{"formula": "hexagonal LaNiZn(10-10) slab", "sg": "P-62m", "case": "slab thickness = 12.6 Å", "xc": "DFT (PBE)", "D(E) averaged from about 0.2 eV below to about 0.2 eV above EF [states/eV per atom]": 0.827}
{"formula": "B2 MgAu", "sg": "Pm-3m", "xc": "RPBE+D3", "D(E) averaged from about 0.2 eV below to about 0.2 eV above EF [states/eV per atom]": 0.281, "avg. Fermi velocity vF [10⁵ m/s]": 13.45}
{"formula": "cubic Li2LuIn(110) slab", "sg": "Fm-3m", "case": "slab thickness = 7.2 Å", "xc": "DFT (PBE)", "D(E) averaged from about 0.2 eV below to about 0.2 eV above EF [states/eV per atom]": 0.765}
{"formula": "CoCuSn", "sg": "P63/mmc", "xc": "DFT (PBEsol)", "D(E) averaged from about 0.2 eV below to about 0.2 eV above EF [states/eV per atom]": 0.691}